Formula, Space group, System, Functional, Result
GeSi2N4 (0 1 0) surface, P2_1/m, 4.4 Å film, PBE, ionization energy 5.92 eV
wurtzite AlAs, P63mc, "(10-10) surface, 7.0 Å film", PBE, surface formation energy 0.61 J/m^2